La3Pd4Zn4 [Immm] was studied in DFT (r2SCAN), where its Zn 3d orbital occupancy per atom equals 10 and its mean energy of the filled zinc 3d states measured from the Fermi level equals -7.33 eV.